Computed values

According to r2SCAN+rVV10, Sc2HfSe6 (space group P-31m, #162) has a polarization contrast in reflectance at 555 nm of 2 points.